Simulation summary

With DFT (r2SCAN), we obtain for the scandium titanium iron carbide ScTiFe2C [#123] a computed band gap E_g of 0.00 eV.
With DFT (r2SCAN), we obtain for CsBr [Pm-3m] (on the lattice of TlBr) a computed band gap E_g of 4.98 eV. When unstrained CsBr (CsCl type, Pm-3m) is measured, the band gap is 7.3 eV (mostly low-temperature values).
Calculations on the lead copper oxide PbCuO2 [#65] (cell parameters taken from CaCuO2) with hybrid DFT (HSE06) yield a computed band gap E_g of 0.00 eV.
With hybrid DFT (HSE06), we obtain for KTlBiH [P3m1] a computed band gap E_g of 0.00 eV.
With hybrid DFT (HSE06), we obtain for Ba3SrGe2O6 [P-3m1] (+1% biaxial strain in the (10-10) plane) a computed band gap E_g of 3.08 eV.
With hybrid DFT (HSE06), we obtain for the magnesium lead tin telluride MgPbSn2Te4 [#74] (Imma-ordered, unlike-pair fraction 46%) a computed band gap E_g of 0.27 eV.
With TASK, we obtain for Cs2PdF3Br [Amm2] (-1.5% biaxial strain in the (001) plane) a computed band gap E_g of 2.30 eV.
With hybrid DFT (HSE06), we obtain for the tantalum vanadium titanium selenide TaVTi2Se8 [#2] a computed band gap E_g of 0.00 eV.
Calculations on Zr10PdPt intermetallic [#12] with hybrid DFT (HSE06) yield a computed band gap E_g of 0.00 eV.
With LDA+SOC, we obtain for γ′-Ni3Al [Pm-3m] a computed band gap E_g of 0.00 eV. Measurements on it find a band gap of 0 eV (Cu3Au type, a metal, no gap).
Calculations on CuInOTe [#129] with BEEF-vdW yield a computed band gap E_g of 0.00 eV.
Calculations on C12H10Cl2HgN2O4 [P-1] (-4.5% biaxial strain in the (001) plane, other dimensions held) with vdW-DF3-opt2 yield a computed band gap E_g of 2.04 eV.
Calculations on the scandium gallium aluminum nitride ScGaAl2N4 [#1] with GW (G0W0 from HSE06) yield a computed band gap E_g of 5.07 eV.
Calculations on TaIr3Al2 intermetallic [#123] (P = 20 GPa) with hybrid DFT (HSE06) yield a computed band gap E_g of 0.00 eV.
Calculations on ZrTiPd2Si2 [P-4m2] (P-4m2 order with 67% unlike pairs) with DFT (r2SCAN) yield a computed band gap E_g of 0.00 eV.
Calculations on Hg6S4SeTe [P3m1] (-3% uniaxial strain along [11-20], other dimensions held) with DFT (r2SCAN) yield a computed band gap E_g of 0.00 eV.
Calculations on SrB2O3F2 [#157] with M05 yield a computed band gap E_g of 10.93 eV.
With r²SCAN+D4, we obtain for the cadmium mercury sulfide Cd2HgS3 [#156] a computed band gap E_g of 0.77 eV.
With DFT (PBEsol), we obtain for the cadmium oxide CdO [#156] a computed band gap E_g of 0.00 eV. Experiment gives CdO (phase not stated) an optical gap of 2.1 eV (table mostly from optical gaps).
With hybrid DFT (HSE06), we obtain for K4LiCuAsP [#8] a computed band gap E_g of 1.68 eV.
Calculations on V7Fe intermetallic [#139] with r²SCAN+rVV10 yield a computed band gap E_g of 0.00 eV.
With M08-SO, we obtain for Ba2HfZrF12 [C222] a computed band gap E_g of 12.36 eV.
Calculations on Sn2GePb [I-42d] (+1.5% uniaxial strain along [001]) with DFT (r2SCAN) yield a computed band gap E_g of 0.00 eV.
With optB86b-vdW, we obtain for ScGeSbSe4 [#160] ((0001) biaxial strain, ε_∥ = +1.6%, ε_⊥ = 0) a computed band gap E_g of 0.23 eV.